Simulation summary

When Pd7 Pt5 (Cm) is calculated with r2SCAN, the E_f is -0.02 eV atom⁻¹. When Cu1 Ge1 Hf1 (I4/mmm) is calculated with r2SCAN, the product of resistivity and electron mean free path along the least favourable axis is 22.8 ×10⁻¹⁶ Ω m². When Co2 In1 Sc8 (Imm2) is calculated with r2SCAN, the number of electrons in occupied 5p states per In atom is 3.0 and the occupied In 5p band centre relative to EF is -2.23 eV. We ran r2SCAN+rVV10 on La6SbP4 (Cmcm) and found that its distance between the nearest lanthanum and phosphorus atoms is 2.87 Å and its distance between the nearest lanthanum and antimony atoms is 3.23 Å. We ran r2SCAN on Ti3AuAl2 (Cmmm) and found that its DOS at EF with SOC is 0.52 per eV per atom. When Fe1 Ge1 Pt2 (Fmmm) is calculated with HSE06, the computed bandgap energy is 0.00 eV. We ran r2SCAN+rVV10 on CuNb2Se4S2 (C2/m) and found that its G-modulus is 19.8 GPa, its modulus of elasticity is 51.3 GPa, its Poisson's ratio σ is 0.29, its density ρ is 5.53 g cm⁻³, its bulk modulus is 32.8 GPa and its universal elastic anisotropy index is 5.0. We ran r2SCAN on Fe3 Si2 Y1 (P6₃/mmc) and found that its stiffness matrix element C11 is 259 GPa, its stiffness matrix element C12 is 119 GPa, its stiffness matrix element C13 is 49.5 GPa, its stiffness matrix element C33 is 194 GPa and its stiffness matrix element C44 is 80.1 GPa. We ran r2SCAN+rVV10 on BaSr3Ni (I4mm) and found that its D(EF) is 0.65 per eV per atom. We ran r2SCAN on Ca1 O4 Pu1 (R3̄m) and found that its electron eff. mass (ab plane) is 15 m_e and its electron mass parallel to the c-axis is 4.0 m_e. When Ba1 Cu1 Pd1 (P6̄m2) is calculated with r2SCAN, the V/N is 25.1 Å^3/atom. When H2 Li3 O16 P4 V2 (P1) is calculated with HSE06, the computed minimum direct band gap is 1.76 eV. When Na2 O7 Si2 Zn2 (Ama2) is calculated with r2SCAN, the number of electrons in occupied 3d states per Zn atom is 9.9, the zinc 3d band centre (filled states only, valence band top at zero) is -3.95 eV, the number of electrons in occupied 3p states per Si atom is 0.9, the silicon 3p band centre (filled states only, valence band top at zero) is -4.01 eV, the number of electrons in occupied 2p states per O atom is 5.3 and the oxygen 2p band centre (filled states only, valence band top at zero) is -2.45 eV. When Sc1 Zn2 (Imma) is calculated with r2SCAN, the product of resistivity and electron mean free path along the least favourable axis is 16.2 ×10⁻¹⁶ Ω m². We ran r2SCAN on Ga5 Mn1 V1 (Cmmm) and found that its distance between the nearest manganese and gallium atoms is 2.62 Å and its distance between the nearest vanadium and gallium atoms is 2.62 Å. When Li₃CrO₄ (lithium chromate(V)) (P2₁2₁2₁) is calculated with r2SCAN+U, the EFG tensor eigenvalue Vzz for Cr is 9.28 ×10²¹ V/m², the Cr-site field-gradient asymmetry parameter is 0.53, the Cr quadrupolar coupling magnitude is 33.7 MHz and the max. NQR freq. (Cr) is 17.6 MHz. We ran r2SCAN+rVV10 on Cs1 Eu1 S2 (R3̄m) and found that its stiffness matrix element C11 is 69.5 GPa, its stiffness matrix element C12 is 20.3 GPa, its stiffness matrix element C13 is 26.2 GPa, its stiffness matrix element C33 is 74.8 GPa, its stiffness matrix element C44 is 22.4 GPa and its stiffness matrix element C14 is 9.2 GPa. We ran r2SCAN on PtRhSnO6 (P42nm) and found that its mean Pt Bader volume is 12.3 Å³, its mean Rh Bader volume is 11.1 Å³, its mean Sn Bader volume is 9.8 Å³ and its mean O Bader volume is 11.2 Å³. When Cs2TlBr3 (C2/m) is calculated with r2SCAN+rVV10, the number of electrons in occupied 5p states per Cs atom is 6.0, the cesium 5p band centre (filled states only, valence band top at zero) is -6.93 eV, the number of electrons in occupied 6s states per Tl atom is 2.0, the thallium 6s band centre (filled states only, valence band top at zero) is -3.24 eV, the number of electrons in occupied 6p states per Tl atom is 0.8 and the number of electrons in occupied 4p states per Br atom is 5.7. We ran r2SCAN on beta-erbium dihydride and found that its real part of the dielectric function at 633 nm is 1.9 and its absorptive part ε2 of the complex permittivity for 633 nm light is 0.34. When LaMgZn17 (R3m) is calculated with r2SCAN, the number of electrons in occupied 5d states per La atom is 3.6, the occupied La 5d band centre relative to EF is -2.19 eV, the number of electrons in occupied 4f states per La atom is 0.2, the occupied La 4f band centre relative to EF is -1.89 eV, the number of electrons in occupied 3d states per Zn atom is 10 and the occupied Zn 3d band centre relative to EF is -7.83 eV. We ran r2SCAN on C1 Er5 Ge3 (P6₃/mcm) and found that its unscreened Drude plasma energy is 2.03 eV, its minimum principal-axis bare plasma energy ħω_p,min is 1.20 eV, its energy of the lowest plasmon mode is 15.70 eV, its absorptance averaged over the solar spectrum in the opaque limit is 53 %, its luminous transmittance T_lum for a 10 nm thin film is 30 % and its spectral extent of optical hyperbolicity is 0.00 eV. When Ag2 Ga1 Se4 Sn1 (I4̄) is calculated with r2SCAN+rVV10, the mean Ag Bader volume is 23.9 Å³, the mean Ga Bader volume is 15.1 Å³, the mean Sn Bader volume is 25.9 Å³ and the mean Se Bader volume is 31.8 Å³. When Cs1 O4 Ru1 Tl1 (I4̄) is calculated with r2SCAN+rVV10 shifted to the HSE06 gap, the computed absorption onset relative to the band gap is 0.08 eV, the direct absorption edge (α = 10 μm⁻¹) is 2.44 eV, the direct contribution to the absorption coefficient at 589 nm is 0.00 per μm and the ideal PCE at 0.5 μm absorber thickness (direct transitions only) is 13.3 %. We ran HSE06 on BaGa₂GeS₆ (BGGS) (P1) and found that its computed bandgap energy is 3.85 eV. In experiments on BaGa2GeS6 (trigonal, R3), the band gap is 3.23 eV. When PdGaAl (I4mm) is calculated with r2SCAN, the unscreened Drude plasma energy is 6.96 eV, the minimum principal-axis bare plasma energy ħω_p,min is 4.25 eV, the energy of the lowest plasmon mode is 16.89 eV, the −ε1/ε2 at 633 nm is 0.03, the absorptance averaged over the solar spectrum in the opaque limit is 37 % and the luminous transmittance T_lum for a 10 nm thin film is 23 %. When F8 Hg2 In1 Rb1 (P1̄) is calculated with r2SCAN, the EFG tensor eigenvalue Vzz for Rb is -5.29 ×10²¹ V/m², the Rb-site field-gradient asymmetry parameter is 0.57, the Rb quadrupolar coupling magnitude is 17.1 MHz, the max. NQR freq. (Rb) is 8.98 MHz, the EFG tensor eigenvalue Vzz for In is 12.3 ×10²¹ V/m² and the In-site field-gradient asymmetry parameter is 0.55. When the 99Ru Mössbauer spectrum of Ca2 Hf1 O6 Ru1 (P2₁/c) is calculated with r2SCAN, the Ru Mössbauer shift δ (w.r.t. Ru metal) is -0.26 mm/s, the quadrupole coupling eQV_zz at the Ru site is 1.36 mm/s, the EFG tensor eigenvalue Vzz for Ru is 17.6 ×10²¹ V/m² and the Ru-site field-gradient asymmetry parameter is 0.31. We ran r2SCAN on Ag2 Al2 Au7 (Imm2) and found that its 4d-projected local density of states at the Fermi level per eV per silver atom is 0.042, its 5d-projected local density of states at the Fermi level per eV per gold atom is 0.077 and its 3p-projected local density of states at the Fermi level per eV per aluminum atom is 0.36. We ran r2SCAN on Au3 Ba2 Ga4 In1 (P4̄m2) and found that its spectral extent of optical hyperbolicity is 0.00 eV and its average interband ε₂ between 800 and 2500 nm is 30. We ran r2SCAN+rVV10 on Au2 Ba5 O2 (C2/m) and found that its mean Bader effective charge QB of Ba is 1.22 e, its mean Bader effective charge QB of Au is -1.57 e and its mean Bader effective charge QB of O is -1.47 e. When Pt2 Te1 (P6₃/mmc) is calculated with r2SCAN, the stiffness matrix element C11 is 215 GPa, the stiffness matrix element C12 is 135 GPa, the stiffness matrix element C13 is 138 GPa, the stiffness matrix element C33 is 211 GPa and the stiffness matrix element C44 is 61.1 GPa.